DFT results

crystal; space group; system; theory; remark; result
CsRbLi4Sb2; Pmm2; -; r2SCAN+rVV10; -; "first-neighbor distance r(Li–Li) 2.79 angstrom; shortest Li–Sb bond length 2.79 angstrom; shortest Rb–Li bond length 3.58 angstrom; shortest Cs–Li bond length 3.59 angstrom"
Rb2LiCaI5; Cmc21; -; r2SCAN+rVV10; -; mean atomic volume 39.9 Å^3/atom
B2 erbium antimonide; -; -; r2SCAN+rVV10; elastically unstable; "second-order elastic constant C11 91.5 GPa; second-order elastic constant C12 64.6 GPa; second-order elastic constant C44 -38.7 GPa"
Mg5PtIn; P4/mmm; -; DFT (r2SCAN); -; E_f -0.41 eV atom⁻¹
SrSnWO6; P-31c; 119Sn Mössbauer spectrum; DFT (r2SCAN); -; "isomer shift at Sn nuclei (CaSnO3 or SnO2 standard) 0.14 mm/s; quadrupolar splitting for Sn -0.19 mm/s; principal EFG component Vzz at the Sn site 2.26 ×10²¹ V/m²; ηQ(Sn) 0.00"
Ta2NiPd6; Fmmm; -; DFT (r2SCAN); -; mean atomic volume 15.1 Å^3/atom
V3CoNi4; I4/mmm; -; DFT (r2SCAN); -; "interband contribution to ε2 at 0.5 eV 66; interband contribution to ε2 at 0.75 eV 63; interband contribution to ε2 at 1 eV 51; interband contribution to ε2 at 1.25 eV 48; interband contribution to ε2 at 1.5 eV 45; interband contribution to ε2 at 2 eV 36"
Fr3Rb2(O2)4; C2/m; -; hybrid DFT (HSE06); -; computed spin-resolved band gap (one channel) 4.34 eV